Calculated properties

the reaction Al(N(CH3)3)* → Al* + N(CH3)3* on Rh(111) precovered with 11.9 AlF per nm², 1.01 nm² cell by r2SCAN+rVV10//rev-vdW-DF2 (remark: the same calculation in rev-vdW-DF2 missed its lab check on clean surfaces' barriers; the layer rearranges into a higher form than its reference, and a lower one may exist; the search may have missed a lower arrangement of the layer; only an estimate, as no saddle converged; the slab's lower magnetic state isn't used) -> activation barrier from the adsorbed reactant 0.42 eV, reverse activation barrier from the separately adsorbed products 0.26 eV